formula; symmetry; system; method; result
YMnCo4; P-6m2; (30-31) surface; DFT-r2SCAN; surface energy 2.1 J/m2
barium zinc fluoride (BaZnF4); Cmc21, No. 36; -; DFT-r2SCAN; "shear modulus 27 GPa; Young's modulus 71 GPa"
LaBi2Te4I; P3m1; -; optB86b-vdW; "density 6.55 g/cm³; energy above competing phases 75 meV/atom"
Cs4KBaNi6O12; P-1, No. 2; -; r2SCANh; "calculated band gap with spin-orbit coupling 1.77 eV; density 5.08 g/cm³; energy above competing phases 51 meV/atom"
InAl2BiSb2; P3m1, No. 156; -; DFT-HSE06; calculated least direct gap 0.44 eV
sternbergite (AgFe2S3); Cmce, No. 64; -; DFT-HSE06; calculated least direct gap 2.21 eV
ZrIrP; F-43m, No. 216; temperature: 300; Boltzmann equation in PET-MAD, on a structure that the potential relaxed and DFT didn't; "mean lattice thermal conductivity at 300 K by the Boltzmann equation in a learned potential 6.80 W/(m K); lattice thermal conductivity in its best direction at 300 K by the Boltzmann equation in a learned potential 6.80 W/(m K); lattice thermal conductivity in its worst direction at 300 K by the Boltzmann equation in a learned potential 6.80 W/(m K); ratio of the best direction's lattice thermal conductivity to the worst's at 300 K by the Boltzmann equation in a learned potential 1.00; mean lattice thermal conductivity with one isotope of each element at 300 K by the Boltzmann equation in a learned potential 6.88 W/(m K); mean width of the phonons, as a share of their frequency, at 300 K by the Boltzmann equation in a learned potential 1.58 %"
Pd3AuSb6Te2; R-3; -; the Boltzmann equation for a metal (on r2SCAN's electron-phonon coupling, with PBEsol's spin-orbit correction); "mean free path of electrons at 300 K in r2SCAN, with any correction for spin-orbit coupling 6.0 nm; phonon-limited resistivity at 300 K in r2SCAN, with any correction for spin-orbit coupling 44.58 μΩ cm; resistivity at 300 K of a square wire 8 nm wide in r2SCAN, with any correction for spin-orbit coupling 69.7 μΩ cm; Drude lifetime of the electrons at 300 K in r2SCAN, with any correction for spin-orbit coupling 8.4 fs; ratio of the highest to the lowest resistivity by direction in r2SCAN, with any correction for spin-orbit coupling 1.03; phonon-limited resistivity at 300 K along the best direction in r2SCAN, with any correction for spin-orbit coupling 43.61 μΩ cm"
Ag3PSe4; Pmn21, No. 31; -; DFT-HSE06; volume 25 Å³/atom
Zn4SnS6; C222, No. 21; -; DFT-r2SCAN; "density 4.04 g/cm³; energy above competing phases 29 meV/atom; cohesive energy 3.26 eV/atom"
TbVO4; I41/amd; -; PBEsol, with HSE06's band energies; "weighted hole mobility, the mobility times the density-of-states mass to the power 3/2 30 cm²/(V s); hole mobility in the basal plane, where the crystal is tetragonal, trigonal or hexagonal 2 cm²/(V s)"
BaGa4Te7; Pmn21; -; r2SCAN+rVV10; calculated Kane energy of the transition across the least direct gap 0.05 eV
C54 TiGe2; Fddd; -; DFT-PBEsol; formation energy -0.5 eV/atom
CsNaCaI3Br; Pmc21, No. 26; -; DFT-r2SCAN; volume 40 Å³/atom
SmAgBi2; P4/nmm; -; anisotropic Eliashberg theory in r2SCAN; superconducting temperature by anisotropic Eliashberg theory in r2SCAN 0.2 K
DySi3O; P-3m1, No. 164; -; r2SCAN+rVV10; "density 4.79 g/cm³; energy above competing phases 12 meV/atom"
Tc5Si3; I4/mcm, No. 140; -; DFT-r2SCAN; "shear modulus 113 GPa; Young's modulus 298 GPa"
Y3Ga5Si; P-62m, No. 189; spin-orbit: if heavy; DFT-r2SCAN; resistivity at 300 K of a square wire 8 nm wide in r2SCAN, with any correction for spin-orbit coupling 42.6 μΩ cm
Li3Zr3TiNi4In3Pb; R3m; temperature: 300; DFT-r2SCAN; lattice thermal conductivity along c at 300 K by the Boltzmann equation in r2SCAN 4.54 W/(m K)
Fe3RuS8; R-3, No. 148; -; DFT-HSE06; "calculated least direct gap 2.03 eV; calculated band gap with spin-orbit coupling 1.97 eV"
CaV4O10; Pmm2, No. 25; -; r2SCAN+U; magnetic moment 0.0 μB/atom
Fe2Ni; P-3m1; -; DFT-r2SCAN; "shear modulus 61 GPa; Young's modulus 166 GPa"
YInO2; R3m; -; DFT-r2SCAN; calculated least direct gap 1.57 eV
MgZnAsI; P-3m1, No. 164; temperature: 900, bands: hse06, carriers: electrons, doping: 19; AMSET without the carriers' screening of phonons (r2SCAN's bands fitted to HSE06's, with spin-orbit coupling); "rate at which polar phonons scatter electrons in the pure crystal at 900 K 272.8 per ps; Seebeck coefficient with 10¹⁹ electrons per cm³ at 900 K by AMSET -486 μV/K"
KBaIn2Nb4O12 (01-15); R-3m, No. 166; -; DFT-r2SCAN; surface energy 0.8 J/m2
lutetium oxyselenide (Lu2O2Se); P-3m1, No. 164; temperature: 300; r2SCAN+rVV10; lattice thermal conductivity along c at 300 K by the Boltzmann equation in r2SCAN 11.38 W/(m K)
Sc9W11Ge4Si12; Pm, No. 6; -; a learned potential, Reuss's bound at 300 K, on a structure that the potential relaxed and DFT didn't; Reuss bulk modulus at 300 K by a learned potential 173.9 GPa
cassiterite (stannic oxide); -; -; DFT-r2SCAN; lattice thermal conductivity in its best direction at 300 K by the Boltzmann equation in r2SCAN 59.90 W/(m K)
Sr3NiO4; I4/mmm, No. 139; start: r²SCAN; G0W0 from r2SCAN; "least direct gap by G0W0 from r2SCAN 3.61 eV; excess of the least direct gap over the band gap by G0W0 from r2SCAN 0.13 eV"
FeNiAl2; Pmmm, No. 47; -; DFT-r2SCAN; "density 5.74 g/cm³; cohesive energy 4.56 eV/atom; states at Fermi level 0.374 per eV per atom"
Li15Mg9Pd11AgSn12; P3m1, No. 156; wavelength: 633, thickness: 10; DFT-PBEsol; "contrast of the reflectance between polarisations at 633 nm 1 points; redness a* less yellowness b* 30"
Li2WSiN4; I-4; -; DFT-r2SCAN; formation energy -1.0 eV/atom